Computed values

Q: What does r2SCAN+U+rVV10 give for TlHgV2Br8 in P1?
A: The sizes of spin moments (with spin-orbit coupling, Hg) is 0.32 μB, the sizes of spin moments (with spin-orbit coupling, V) is 1.72 μB and the net spin moment (with spin-orbit coupling) is 3.01 μB per formula unit.

Task: estimate the r2SCAN meta-GGA result for Ba2NpZrO6 in C2/m.
Answer: sizes of spin moments (with spin-orbit coupling, Np) 2.44 μB